{"compound": "Mn3Fe9Co", "space_group": "P1", "system": "(12-2) surface", "method": "r²SCAN", "adsorption energy of COOH by r2SCAN [eV]": -1.82, "adsorption energy of HCOO by r2SCAN [eV]": -2.49, "adsorption energy of COOH less that of HCOO by r2SCAN [eV]": 0.66}
{"compound": "(100)-oriented FeCo2N3 surface", "space_group": "Imm2, #44", "system": "slab: large", "method": "r²SCAN", "adsorption energy of COOH by r2SCAN [eV]": -1.61, "adsorption energy of HCOO by r2SCAN [eV]": -1.76, "adsorption energy of COOH less that of HCOO by r2SCAN [eV]": 0.15}
{"compound": "(0001)-oriented Ag5Sr3S6 surface", "space_group": "P31m, #157", "system": "slab: large", "method": "r²SCAN", "adsorption energy of COOH by r2SCAN [eV]": -1.78, "adsorption energy of HCOO by r2SCAN [eV]": 0.10, "adsorption energy of COOH less that of HCOO by r2SCAN [eV]": -1.870}
{"compound": "CoTeSe", "space_group": "P213", "system": "(100) surface, slab: large", "method": "r²SCAN", "adsorption energy of COOH by r2SCAN [eV]": -0.61, "adsorption energy of HCOO by r2SCAN [eV]": -0.98, "adsorption energy of COOH less that of HCOO by r2SCAN [eV]": 0.37}
{"compound": "MnFe3N4", "space_group": "P-43m", "system": "(110) surface, slab: large", "method": "r²SCAN", "adsorption energy of COOH by r2SCAN [eV]": -2.62, "adsorption energy of HCOO by r2SCAN [eV]": -2.54, "adsorption energy of COOH less that of HCOO by r2SCAN [eV]": -0.08}
{"compound": "(001)-oriented NiSeS surface", "space_group": "Imma, #74", "system": "slab: large", "method": "r²SCAN", "adsorption energy of COOH by r2SCAN [eV]": -0.58, "adsorption energy of HCOO by r2SCAN [eV]": -0.65, "adsorption energy of COOH less that of HCOO by r2SCAN [eV]": 0.08}
{"compound": "(100)-oriented NiPSe surface", "space_group": "P2_13, #198", "system": "slab: large", "method": "r²SCAN", "adsorption energy of COOH by r2SCAN [eV]": -0.74, "adsorption energy of HCOO by r2SCAN [eV]": -0.93, "adsorption energy of COOH less that of HCOO by r2SCAN [eV]": 0.18}
{"compound": "Cu2FeS3", "space_group": "Imm2", "system": "(011) surface, slab: large", "method": "r²SCAN", "adsorption energy of COOH by r2SCAN [eV]": -0.94, "adsorption energy of HCOO by r2SCAN [eV]": -1.16, "adsorption energy of COOH less that of HCOO by r2SCAN [eV]": 0.22}